Computed values

At the DFT (PBEsol) level, CsPb2Cl5 (space group Immm) shows a conduction-band effective mass of 0.43 m_e.
According to DFT (r2SCAN), Li1 Na1 Pb2 S3 (space group #8) has a conduction-band effective mass of 0.40 m_e.
At the r2SCAN+SOC level, In3 S6 Sb1 (space group #11) shows a conduction-band effective mass of 0.55 m_e.
At the vdW-DF2 level, N2 O1 Zr2 (space group #139) (remark: doubtful) shows a conduction-band effective mass of 0.39 m_e.
According to TASK, Ba4LiCu2AgAs4 (space group Cm) has a conduction-band effective mass of 0.25 m_e.
According to DFT (PBEsol), O8 Pd3 Zn2 (space group #12) (remark: doubtful) has a conduction-band effective mass of 0.88 m_e.
According to HLE17, Ag1 Al1 O8 S2 (space group #12) has a conduction-band effective mass of 0.68 m_e.
At the rVV10 level, Hf1 Pt2 S3 Se3 (space group #8) shows a conduction-band effective mass of 0.41 m_e.
According to DFT (LDA), Hf4 Ni2 Pd1 Pt1 Si4 (space group #6) has a conduction-band effective mass of 0.82 m_e.
At the HSE06+D3(BJ) level, a nanosheet of Hf2 S1 Se3 (space group #11) (2 layers thick) (remark: doubtful) shows a conduction-band effective mass of 0.38 m_e.
According to rev-vdW-DF2, Al3 Ga1 S2 Se2 (space group #8) (remark: doubtful) has a conduction-band effective mass of 0.72 m_e.
According to DFT (r2SCAN), lithium metagermanate (space group #44) has a conduction-band effective mass of 0.48 m_e.
At the DFT (r2SCAN) level, InGa4P3As2 (space group Imm2) shows a conduction-band effective mass of 0.09 m_e.
According to rVV10, a nanosheet of Pt1 Se4 Te1 (space group #2) (3 layers thick) (remark: doubtful: the gap is so narrow that the bands may be inverted) has a conduction-band effective mass of 0.42 m_e.
At the DFT (PBEsol) level, Li1 Nb1 O1 S1 (space group #12) (remark: doubtful: the cells may differ in a second way, such as a distortion that only some of them made, so their differences needn't come from the stated change) shows a conduction-band effective mass of 0.80 m_e.
At the rSCAN level, Bi2 Ge1 Se5 Sn1 (space group #8) shows a conduction-band effective mass of 0.17 m_e.